DFT results

a-InGaZnO4 at a low density of 5.24 g/cm³, Zn atom (neighbours O at 1.89, 1.93, 2.16 and 2.24 Å; nearest metal Ga at 2.70 Å; 2.95 Å from the defect) at an O vacancy (charge +2; the missing O was bonded to 1 In, 1 Ga and 1 Zn; nearest metals In at 2.5 Å, Zn at 2.7 Å, Ga at 2.8 Å, Zn at 3.0 Å and In at 3.1 Å); r²SCAN (remark: not checked against measurements; a learned potential made the glass; without the cell's charged background, about 0.2 eV higher per unit of positive charge; with the core hole its sign may differ); Zn 1s binding energy shift in the initial-state approximation, relative to the Zn mean in the pristine film: 1.03 eV; ΔEB(Zn 1s, initial state) with respect to the same site in the defect-free cell: 0.52 eV